crystal & space group & case & theory & result \\
\hline
cubic TiPt$_{6}$Al intermetallic & No. 225 & - & r2SCAN meta-GGA & incompressibility 254 GPa \\
triclinic Fe$_{5}$Li$_{2}$O$_{16}$Si$_{5}$ & No. 1 & - & r2SCAN+U & mean atomic volume 12.7 Å3/atom \\
hexagonal N$_{7}$Si$_{4}$SrY & No. 186 & - & diffusion Monte Carlo on cohesion (with LDA's fixed nodes) & E$_{coh}$ (DMC) 6.00 eV/atom \\
rhombohedral ordered Hg$_{0.5}$Zn$_{0.5}$S & No. 160 & - & G0W0@r2SCAN, before the exciton & calculated E$_{g}$ (G0W0, no excitonic correction) 1.49 eV \\
triclinic C$_{5}$H$_{11}$PN$_{2}$F$_{4}$ & No. 2 & - & r2SCAN+rVV10 & ρ$_{calc}$ 1.82 g/cm³; decomposition energy (negative if stable) 162 meV per atom; cohesive energy 4.21 eV/atom \\
monoclinic gallium selenide (GaSe$_{2}$) & No. 14 & (0 0 1) slab & r2SCAN+rVV10 & ionisation energy 5.75 eV \\
chalcopyrite As$_{2}$MgSn & - & - & G0W0 with spin-orbit coupling & calculated bandgap energy 1.42 eV \\
KIrS2 & R-3m & - & r2SCAN meta-GGA & magnetic moment 0.00 μ_B/atom \\
Ca4Mg3H14 & P-62m & - & r2SCAN meta-GGA & ρ$_{calc}$ 1.79 g/cm³; decomposition energy (negative if stable) 1 meV per atom; cohesive energy 2.70 eV/atom \\
tetragonal ordered Mg$_{0.5}$Zn$_{0.5}$Se(1 1 3) surface & No. 115 & - & r2SCAN+rVV10 & surface energy σ 0.73 J/m² \\
triclinic HKO$_{8}$P$_{2}$Zn$_{2}$(0 0 1) surface & No. 2 & - & r2SCAN meta-GGA & surface energy σ 0.34 J/m² \\
trigonal barium ruthenium oxide (BaRu$_{2}$O$_{6}$) & No. 162 & - & r2SCAN meta-GGA & mean atomic volume 14.9 Å3/atom \\